Calculated properties

Compound & Method & Remark & Result \\
\hline
amorphous (Al$_{2}$O$_{3}$)$_{0.246}$(HfO$_{2}$)$_{0.324}$(Lu$_{2}$O$_{3}$)$_{0.162}$(TiO$_{2}$)$_{0.268}$ & r²SCAN+rVV10 & a learned potential made the glass & density (d) 6.371 g/cm^3; Young's modulus (Y) 126 GPa; mean coordination of the cations 5.47; average bond distance 2.021 Å; formation energy -3.48 eV atom⁻¹ \\
amorphous Zr$_{67}$W$_{28}$Ir$_{5}$ (at.%) & r2SCAN meta-GGA & a learned potential made the glass & density (d) 9.788 g/cm^3; mean coordination number 12.5; average bond distance 3.098 Å; formation energy 0.0708 eV atom⁻¹ \\
amorphous (HfO$_{2}$)$_{0.444}$(ZrO$_{2}$)$_{0.321}$(Nb$_{2}$O$_{5}$)$_{0.123}$(Al$_{2}$O$_{3}$)$_{0.111}$ & r²SCAN+rVV10 & a learned potential made the glass & density (d) 6.495 g/cm^3; Young's modulus (Y) 129 GPa; mean coordination of the cations 6.08; average bond distance 2.054 Å; formation energy -3.43 eV atom⁻¹ \\
amorphous (Al$_{2}$O$_{3}$)$_{0.25}$(SiO$_{2}$)$_{0.5}$(CaO)$_{0.25}$ & r²SCAN+rVV10 & a learned potential made the glass & density (d) 2.709 g/cm^3; Young's modulus (Y) 86.8 GPa; mean coordination of the cations 4.53; average bond distance 1.905 Å; formation energy -3.16 eV atom⁻¹ \\